First-principles data

| crystal | case | functional | post-reaction bond distance R(Si-O) of the newly formed bond [Å] | post-reaction bond distance R(H-O) of the newly formed bond [Å] |
|---|---|---|---|---|
| OH-terminated α-cristobalite SiO$_{2}$(101) with 4.9 OH nm⁻² as single silanols | reaction O-SiH2(NHtBu)* + MeOH → O-SiH2(OMe)* + tBuNH2 (co-reactant's ligand exchange; following O-H* + SiH2(NHtBu)2 → O-SiH2(NHtBu)* + tBuNH2; the grafted Si is bonded to one O of the surface), periodic cell with a 1.63 nm² cross section | r²SCAN+rVV10 | 1.67 | 0.97 |